Calculated properties

C14H24N2NiO15P4 [C2/c] / PBEsol+DMFT / largest lasting moment of a d shell in the paramagnet: 1.854 μB / largest instantaneous moment of a d shell: 1.896 μB
body-centered cubic vanadium, under uniaxial strain of +2.25% in the [111] direction, other dimensions fixed / PBEsol+DMFT / largest lasting moment of a d shell in the paramagnet: 0.347 μB / largest instantaneous moment of a d shell: 1.944 μB / mass enhancement of the quasiparticles: 1.372